(211) Th$_{2}$Rh$_{2}$Cd surface (space group No. 127) by r2SCAN+rVV10 => surface energy per unit area 1.46 J m⁻²
Cu(NH3)Cl (space group I213), (321) surface by r2SCAN+rVV10 => surface energy per unit area 0.23 J m⁻²
(001) calcium thioaluminate surface (space group No. 70) by r2SCAN => surface energy per unit area 0.46 J m⁻²
(001) orthorhombic rubidium perchlorate surface by r2SCAN+rVV10 => surface energy per unit area 0.22 J m⁻²
Lu2NS (space group P63/mmc), (20-21) surface by r2SCAN => surface energy per unit area 1.41 J m⁻²
(10$\bar{1}$) Zr$_{6}$ON$_{5}$ surface (space group No. 12) by r2SCAN => surface energy per unit area 1.53 J m⁻²
LiSc3O4 (space group Pm-3m), (100) surface by r2SCAN => surface energy per unit area 1.16 J m⁻²
BaCaZnP2 (space group Cmc21), (130) surface by r2SCAN+rVV10 => surface energy per unit area 0.86 J m⁻²
(21$\bar{3}$1) Zr$_{3}$O surface (space group No. 182) by r2SCAN => surface energy per unit area 1.92 J m⁻²
(001) YSbS$_{3}$ surface (space group No. 11) by r2SCAN+D4 => surface energy per unit area 0.12 J m⁻²
(111) Tl$_{2}$Se$_{2}$S surface (space group No. 36) by r2SCAN+rVV10 (remark: perhaps lowered by a distortion) => surface energy per unit area 0.31 J m⁻²
($\bar{1}$11) Zr$_{3}$TiO$_{8}$ surface (space group No. 1) by r2SCAN => surface energy per unit area 1.34 J m⁻²
Au4Pb3 (space group Cmcm), (130) surface by r2SCAN (remark: perhaps lowered by a distortion) => surface energy per unit area 0.45 J m⁻²
(011) CrFe$_{2}$As$_{6}$ surface (space group No. 10) by r2SCAN => surface energy per unit area 1.30 J m⁻²
Y5Pt3 (space group P63/mcm), (10-12) surface by r2SCAN => surface energy per unit area 0.97 J m⁻²
(11$\bar{2}$3) Ta$_{2}$MnFe$_{3}$ surface (space group No. 194) by r2SCAN => surface energy per unit area 2.91 J m⁻²
(100) BaRhPb surface (space group No. 12) by r2SCAN+rVV10 => surface energy per unit area 0.60 J m⁻²
(100) Mn$_{5}$O$_{8}$ surface (space group No. 12) by r2SCAN => surface energy per unit area 0.84 J m⁻²
(113) BaPd$_{2}$Sb$_{2}$ surface (space group No. 129) by r2SCAN => surface energy per unit area 0.68 J m⁻²
(111) Hf$_{2}$NbAl surface (space group No. 63) by r2SCAN => surface energy per unit area 2.20 J m⁻²
(20$\bar{1}$) Cu$_{2}$MgGeTeSe$_{3}$ surface (space group No. 8) by r2SCAN (remark: may be polar) => surface energy per unit area 0.45 J m⁻²
(111) cubic distrontium silicide surface by r2SCAN => surface energy per unit area 0.45 J m⁻²
ScZr2In (space group I4/mmm), (112) surface by r2SCAN => surface energy per unit area 1.44 J m⁻²
(101) BaZnPF surface (space group No. 129) by r2SCAN => surface energy per unit area 0.62 J m⁻²
(0001) MnCo$_{5}$Al$_{4}$ surface (space group No. 166) by r2SCAN => surface energy per unit area 2.50 J m⁻²
(21$\bar{1}$) Pd$_{3}$AgBi surface (space group No. 11) by r2SCAN+rVV10 => surface energy per unit area 1.28 J m⁻²
(103) ThCr2Si2-type YIr$_{2}$Si$_{2}$ surface by r2SCAN => surface energy per unit area 1.87 J m⁻²
K2MnSe2 (space group Ibam), (110) surface by r2SCAN => surface energy per unit area 0.27 J m⁻²
(102) chalcopyrite copper aluminium ditelluride surface by r2SCAN => surface energy per unit area 0.45 J m⁻²
(211) A15 V$_{3}$Co surface, without spin polarization by r2SCAN => surface energy per unit area 3.26 J m⁻²
(210) La$_{3}$BiO$_{6}$ surface (space group No. 14) by r2SCAN => surface energy per unit area 0.60 J m⁻²
(100) HfZr$_{2}$N$_{4}$ surface (space group No. 62) by r2SCAN+rVV10 => surface energy per unit area 1.99 J m⁻²